## Bi<sub>2</sub>Te<sub>2</sub>Se in R-3m
SevenNet-0+D3(BJ) (machine-learned potential) results
lowest optical-branch frequency at the BZ center (negative for an imaginary mode): 32.98 cm⁻¹